Calculated properties

Formula  System  Theory  Remark  Result
surface step Al(CH3)3Cl* + Cu* ⟶ Al(CH3)2Cl* + Cu(CH3)* on θ-CuAl2(001) terminated by Al  -  RPBE//rev-vdW-DF2  this method puts whole depositions too far uphill; the surface itself rearranges  ΔrE for separately adsorbed species -0.43 eV
wurtzite CoO(0001) with 5.7 bridging OH per nm² (a model of cobalt's native oxide)  reaction O-H* + Ru(EtCp)2 → O-Ru(EtCp)* + EtCpH (Ru(EtCp)2 = bis(ethylcyclopentadienyl)ruthenium), 1.40 nm² cell  optB88-vdW//r2SCAN+rVV10  not checked against measurements; this method nearly closes the oxide's gap  reaction energy to the adsorbed products, relative to the separated reactants -0.18 eV; ΔE, separated reactants → separated products 0.74 eV; desorption energy of the gaseous by-product 0.91 eV
amorphous Si2N2O with 1.7 NH2, 3.4 OH and 3.4 NH per nm²  reaction N-H* + PH3 → N-PH2* + H2, 1.18 nm² cell  optB88-vdW//r2SCAN+rVV10  not checked against measurements; its edge-sharing tetrahedra may be unusually reactive; one patch of a glass that a learned potential made; the slab has a lower form  reaction energy to the adsorbed products, relative to the separated reactants 0.11 eV; ΔE, separated reactants → separated products 0.18 eV; desorption energy of the gaseous by-product 0.07 eV
Cu2O(100) slab with 5.6 bridge-bonded OH per nm² (native Cu oxide model)  reaction Ru(PhEt)(Et-chd) → Ru(PhEt)* + Et-chd (Ru(PhEt)(Et-chd) = (1-ethyl-1,4-cyclohexadiene)(ethylbenzene)ruthenium), 1.43 nm² supercell  HSE06-D3(BJ)//r2SCAN+rVV10  not checked against measurements  ΔE, separated reactants → separated products 1.03 eV
SiBrCl(ads) → SiCl(ads) + Br(ads) on TiSi(210) (Si termination, b < c < a setting)  -  RPBE//rev-vdW-DF2  not checked against measurements  ΔrE for separately adsorbed species -0.04 eV
SiN:H (Si-rich, amorphous, H content 13 at.%, model Si52N56H16)  reaction Si-N + H2 → Si-H + H-N of one molecule with one Si-N bond, for one representative 1.71 Å Si–N bond, attacked Si coordinated by 4 N, leaving N by 3 Si, at 105° and 117° to the breaking bond  r2SCAN on r2SCAN+rVV10 geometries  the same calculation in r2SCAN+rVV10 missed its lab check on reaction energies; the glass is a bond-switching model; the attacked bond doesn't fully break  net reaction energy E_rxn (reference: molecule in vacuum and empty glass matrix, negative values favorable) 1.23 eV
AlClF(a) → AlF(a) + Cl(a) on RhAl(110)-Al/Rh  -  r2SCAN+rVV10//rev-vdW-DF2  this method puts whole depositions too far uphill  ΔrE for separately adsorbed species -0.03 eV
vicinal 4H-SiC(000-1) surface with bilayer steps and H termination  reaction H(g) + H* → H2(g) (abstraction by a radical) at a surface Si atom at a step's edge, 2.62 nm² surface cell  HSE06-D3(BJ)//r2SCAN+rVV10  not checked against measurements  energy of reaction between isolated reactants and isolated products -0.61 eV